At the r2SCAN+U level, Li3Ni2CoO6 (C2/m, no. 12) shows a hole mass along the b-axis of 2.9 mₑ and a hole effective mass along [001] of 6.6 mₑ. According to r²SCAN, RhSbO4 (P21/c, no. 14) has a hole effective mass along [001] of 2.0 mₑ, a hole mass along the b-axis of 2.5 mₑ and a hole effective mass perpendicular to the bc plane of 34 mₑ. According to r²SCAN, BaSi2TeO8 (C2/m, no. 12) has a hole mass along an axis tilted 16° from [10−1] of 1.4 mₑ, a hole mass along the b-axis of 2.5 mₑ and a hole mass along an axis tilted 15° from [101] of 26 mₑ. According to r2SCAN+rVV10, C9H12O5 (P21, no. 4) has a hole mass along the b-axis of 2.5 mₑ. At the r2SCAN+rVV10 level, C20H14O10Zn (P-1, no. 2) shows a hole mass along an axis tilted 16° from [10−1] of 4.1 mₑ, a hole mass along an axis tilted 22° from [1−11] of 14 mₑ and a hole mass along an axis tilted 19° from [111] of 25 mₑ. According to r2SCAN+rVV10, CsKSnSe2S (C2/m) has a hole mass along the b-axis of 0.80 mₑ, an effective mass of holes at 10° to the ab-plane normal of 2.2 mₑ and a hole band mass in a direction inclined at 10° to [100] of 8.0 mₑ. At the r2SCAN+rVV10 level, Gd3CBr5 (P-1) shows a hole effective mass at 12° from the b axis of 0.69 mₑ, an effective mass of holes at 21° to the ab-plane normal of 3.7 mₑ and a hole effective mass at 5° from the a* axis of 12 mₑ. According to r2SCAN+U, Ba3CeCr2O9 (C2, no. 5) has a hole mass along the b-axis of 2.3 mₑ and a hole mass along an axis tilted 15° from [10−1] of 28 mₑ. According to r²SCAN, Sb2OSe2 (Cmc21, no. 36) has a hole effective mass along [001] of 0.53 mₑ, a hole mass along the b-axis of 0.56 mₑ and a hole effective mass along the a axis of 0.64 mₑ. According to r²SCAN, NpNF (Pmmn, no. 59) has a hole effective mass along the a axis of 0.88 mₑ, a hole mass along the b-axis of 0.99 mₑ and a hole effective mass along [001] of 6.0 mₑ. According to r²SCAN, RbVWO6 (P312, no. 149) has a valence-band hole effective mass within the ab plane of 1.6 mₑ and a hole effective mass along [001] of 1.8 mₑ. According to r2SCAN+rVV10, letovicite (N3H13S2O8) has a hole mass along an axis tilted 8° from [10−1] of 17 mₑ, an effective mass of holes at 22° to the ab-plane normal of 39 mₑ and a hole mass along the b-axis of 42 mₑ.